Computed values

Formula & Space group & System & Method & Remark & Result \\
\hline
Ta2W & Cmcm & (110) surface, 9.4 Å film & r2SCAN & - & avg. NN distance rNN 2.650 angstrom; distance between the top and bottom atomic planes of the slab 8.511 angstrom; shortest interatomic distance d_min 2.520 angstrom \\
tetragonal Ca₂Pt₃InAl₄ & P4̄m2 & - & LDA & - & electronic DOS in a window of about ±0.4 eV centered on the Fermi energy 0.477 states/eV per atom \\
monoclinic ZnN₂H₄Te & P2₁ & neutral H vacancy (site 4 of 4), cell size N_atoms = 32 & LDA & - & total spin magnetic moment of the cell 1 μ_B \\
tetragonal Ta₃Sn & P4/mmm & neutral Sn on the Ta site (site 1 of 2), cell size N_atoms = 32 & LDA & - & electronic DOS in a window of about ±0.4 eV centered on the Fermi energy 0.694 states/eV per atom \\
cubic CaCuBi & F4̄3m & - & PET-MAD-S 1.6 (machine-learned potential) & - & arithmetic mean of the Voigt and Reuss shear moduli 29.68 GPa; E_Hill 74.09 GPa; stiffness matrix element C11 94.35 GPa; stiffness matrix element C12 26.37 GPa; stiffness matrix element C44 27.11 GPa; Poisson's ratio νH in the Hill approximation 0.248 \\
(110)-oriented tetragonal Zr₂AuAg surface & P4mm & 9.8 Å thick layer & r2SCAN+SOC & - & surface energy γ 1.57 J/m2 \\
monoclinic CuAlSeS & Cc & - & PBEsol & - & mh* (harmonic average over directions) 0.452 m_e; arithmetic mean of the Voigt and Reuss shear moduli 32.23 GPa; E_Hill 85.42 GPa; highest zone-center phonon frequency of the computed cell 424.7 cm⁻¹; Poisson's ratio νH in the Hill approximation 0.325; longitudinal wave speed cL in a polycrystal 5.397 km s⁻¹ \\
rhombohedral Ag₂Cr₃TaS₈ & R3̄m & neutral Cr vacancy, cell size N_atoms = 28 & r2SCAN & doubtful: the moment doesn't fit the electron count, so bands are partly filled on this k-mesh & total spin magnetic moment of the cell 12.17 μ_B; maximum local spin moment 2.910 μ_B \\
trigonal BaSrAg₂Zn₂ & P3̄m1 & - & HSE06 & - & calculated bandgap 0.00 eV \\
Ge6TeSe5 & Cm & (010) surface, 5.9 Å film & r2SCAN & - & surface energy γ 0.32 J/m2 \\
monoclinic InAlS₃ & C2/m & nanosheet, 2L & optPBE-vdW & - & electron affinity χ 5.60 eV \\
monoclinic Cu₂CdIn₂Se₅ & Cm & - & r2SCAN & - & a 21.65 angstrom; unit-cell parameter b 4.161 angstrom; c-axis length 5.856 angstrom; density ρ 5.648 g/cc; avg. NN distance rNN 2.477 angstrom; lattice parameter β (conventional cell) 105.6 degrees \\
(100)-oriented tetragonal In₂BP₃ surface & I4̄m2 & 3.7 Å thick layer & sX-LDA & - & electron affinity χ 4.13 eV \\
orthorhombic RbAlS₂ & Ama2 & - & r2SCAN & - & E_f -1.51 eV/atom \\
tetragonal ScNi₂P₂ & I4/mmm & - & r2SCAN+rVV10 & - & E_f -1.04 eV/atom \\
MnPdTe2 & R3m & - & HSE06 & - & total magnetic moment per atom 0.97 Bohr magnetons per atom \\